Calculated properties

| Formula | Symmetry | Method | me* [m₀] |
|---|---|---|---|
| copper indium aluminum sulfide CuIn4AlS8 | P-42m, No. 111 | r²SCAN | 0.21 |